1. AlSc2N3 (P-3m1): GGA-PBEsol atomic volume 10.2 A^3/atom
2. spinel TiS2, +2.25% biaxial strain parallel to (001), zero out-of-plane strain: PET-OMAD-S+D3(BJ) (machine-learned potential) E_strained − E_unstrained 6.477 meV/atom, average in-plane stress (tensile positive) 2.592 GPa
3. AgCuS (P4/nmm), external pressure of 12 GPa: GGA-PBEsol cell parameter a 3.764 angstrom, cell parameter along the c axis 5.933 angstrom, ρ_calc 8.039 g/cc, ⟨d_NN⟩ 2.410 angstrom, shortest Ag nearest-neighbour distance 2.480 angstrom, longest Ag bond length in the first coordination shell 2.749 angstrom; vs measured: AgCuS (stromeyerite, Cmcm) at ambient pressure: density = 6.26 g/cm³
4. CdMnS2 (P3m1): GGA-PBE cell parameter a 4.101 angstrom, cell parameter along the c axis 13.23 angstrom, ρ_calc 3.990 g/cc, ⟨d_NN⟩ 2.475 angstrom